| formula | space group | system | method | remark | result |
|---|---|---|---|---|---|
| cubic OsAl | Pm-3m, #221 | Zn incorporated on the Al sublattice (ZnAl) | RPBE on r2SCAN geometries | not checked against measurements | heat of solution of zinc (references: bulk Zn and bulk Al) 1.73 eV |
| otherwise H-covered Si(001)-(2×1) with SB steps (nonrebonded) | - | reaction SiCl3* + H* → SiCl2* + HCl(g) (elimination from an adsorbed fragment; the group's Cl leaves with the other site's H) at two neighbouring atoms of a step's edge (Si-SiCl3 and Si-H), 4.73 nm² cell | RPBE//r2SCAN+rVV10 | not checked against measurements; a lower path may exist | E_act 2.98 eV |
| reaction Hf(NH2)CpCl2* → HfCpCl2* + NH2* on Hf/N-terminated HfN(100) | - | - | RPBE//rev-vdW-DF2 | this method puts whole depositions too far uphill | reaction energy E_rxn, non-interacting separate adsorbates 0.51 eV |
| Br2(ads) on bare monoclinic-phase ZrO2(-111) | - | coverage 0.75 per nm², reacted: split into Br (on Zr) and Br (on O and Zr), 1 Br-Br bond opened | rev-vdW-DF2//r2SCAN+rVV10 | not checked against measurements; other products may be lower | reactive adsorption energy relative to the gas-phase molecule (negative = exothermic) -0.88 eV |